Computed values

Task: estimate the HSE06 on r2SCAN geometries result for an O atom (bonded to 3 In and 1 Ga; 3.60 Å from the defect) at interstitial H (charge -1; as a hydroxyl; nearest metals Zn at 2.6 Å, In at 2.6 Å, In at 2.9 Å, In at 2.9 Å and In at 3.0 Å) in a-InGaZnO (In:Ga:Zn = 2:1:2) (remark: such values missed their lab check; a learned potential made the glass; it may ionize in a larger cell; metals trap two of the electrons, and in HSE06 such forms are almost never as stable as charge +1).
Answer: ¹⁷O quadrupole coupling C_Q (eQV_zz/h) 2.07 MHz

Task: estimate the HSE06 on r2SCAN geometries result for an O atom (bonded to 3 In and 1 Zn at 2.11 to 2.22 Å) in amorphous oxide of In and Zn in the atomic ratio 2:1 (defect-free, melt-quenched sample 7) (remark: such values missed their lab check; a learned potential made the glass).
Answer: ¹⁷O quadrupole coupling C_Q (eQV_zz/h) 3.08 MHz

Task: estimate the DFT-r2SCAN result for an O atom (bonded to 1 In, 2 Ga and 1 Zn; 3.82 Å from the defect) at an O vacancy holding one H (charge -1; as H on metal; the missing O was bonded to 1 In and 2 Ga; nearest metals Ga at 1.9 Å, Ga at 2.0 Å, In at 2.3 Å, In at 3.0 Å and Zn at 3.5 Å) in a-InGaZnO (In:Ga:Zn = 2:1:1) (remark: such values missed their lab check; a learned potential made the glass; it may ionize in a larger cell; metals trap two of the electrons, and in HSE06 such forms are almost never as stable as charge +1).
Answer: ¹⁷O quadrupole coupling C_Q (eQV_zz/h) -2.60 MHz and quadrupole asymmetry parameter η 0.59

Task: estimate the LAK on r2SCAN geometries result for an O atom (bonded to 1 In and 3 Zn; 3.40 Å from the defect) at an O vacancy holding two H (charge +2; as one H on metal and a hydroxyl; the missing O was bonded to 1 In and 2 Zn; nearest metals Zn at 1.9 Å, Zn at 2.0 Å, In at 2.2 Å, Zn at 2.7 Å and Zn at 3.1 Å) in amorphous In-Ga-Zn oxide (In:Ga:Zn = 5:1:6) (remark: such values missed their lab check; a learned potential made the glass).
Answer: ¹⁷O quadrupole coupling C_Q (eQV_zz/h) 1.95 MHz

Task: estimate the LAK on r2SCAN geometries result for an O atom (bonded to 2 In and 1 Ga; 2.66 Å from the defect) at interstitial H (charge -1; as H on metal; nearest metals In at 1.9 Å, In at 1.9 Å, Ga at 2.6 Å, In at 3.2 Å and Ga at 3.3 Å) in amorphous oxide of In and Ga in the atomic ratio 2:1 (remark: such values missed their lab check; a learned potential made the glass; usually not the lowest form at this charge; includes a lasting rearrangement of the glass).
Answer: ¹⁷O quadrupole coupling C_Q (eQV_zz/h) 5.10 MHz

Task: estimate the HSE06 on r2SCAN geometries result for an O atom (bonded to 2 In and 2 Zn; 2.53 Å from the defect) at an O vacancy with one H 3.4 Å away (charge -1; as H on metal; the missing O was bonded to 3 In and 1 Zn; the metals nearest to the vacant site are In at 1.7 Å, Zn at 2.0 Å, Zn at 2.2 Å, Zn at 2.7 Å and Zn at 3.0 Å) in amorphous oxide of In and Zn in the atomic ratio 1:3 (remark: such values missed their lab check; a learned potential made the glass; it may ionize in a larger cell; metals trap two of the electrons, and in HSE06 such forms are almost never as stable as charge +1).
Answer: ¹⁷O quadrupole coupling C_Q (eQV_zz/h) -2.98 MHz

Task: estimate the HSE06 on r2SCAN geometries result for an O atom (of a hydroxyl; neighbours Zn at 1.93 Å (which has 5 O), In at 2.10 Å (6 O); H at 0.973 Å; 0.97 Å from the defect) at interstitial H (charge +1; as a hydroxyl; nearest metals Zn at 2.6 Å, Ga at 2.8 Å, In at 2.8 Å, In at 2.8 Å and Ga at 2.9 Å) in a-InGaZnO (In:Ga:Zn = 2:1:3) (remark: such values missed their lab check; a learned potential made the glass; includes a lasting rearrangement of the glass; the sign means little, as η is near 1).
Answer: ¹⁷O quadrupole coupling C_Q (eQV_zz/h) 6.58 MHz and quadrupole asymmetry parameter η 0.88

Q: What does LAK on r2SCAN geometries give for an O atom (bonded to 1 In and 3 Ga; to 3 Ga without the defect; 3.34 Å from the defect) at interstitial H (charge -1; as a hydroxyl; nearest metals Ga at 2.4 Å, Ga at 2.6 Å, In at 2.6 Å, Ga at 2.7 Å and In at 3.0 Å) in amorphous oxide of In and Ga in the atomic ratio 1:2 (remark: such values missed their lab check; a learned potential made the glass; metals trap two of the electrons, and in HSE06 such forms are almost never as stable as charge +1)?
A: The ¹⁷O quadrupole coupling C_Q (eQV_zz/h) is 4.33 MHz.